Computed values

Au3InSnBi [R3], neutral Bi self-interstitial, 24-atom supercell; r2SCAN meta-GGA (remark: doubtful: the cells may differ in a second way, such as a distortion that only some of them made, so their differences needn't come from the stated change); D(E) averaged from about 0.4 eV below to about 0.4 eV above EF 0.378 states/eV per atom
ScPt2Ag [I4/mmm], Hf substituting for Sc, 1 in 8; GGA-PBEsol; D(E) averaged from about 0.4 eV below to about 0.4 eV above EF 0.357 states/eV per atom